PET-OMAD-S (machine-learned potential) predicts that monoclinic Si7C (space group Cm) has a ΔE_mix vs. C2/m Si and C2/m C of 128.8 meV per atom.

Tersoff (force field) gives monoclinic SiC3 (space group Cm) a ΔE_mix vs. C2/m Si and C2/m C of 548.0 meV per atom.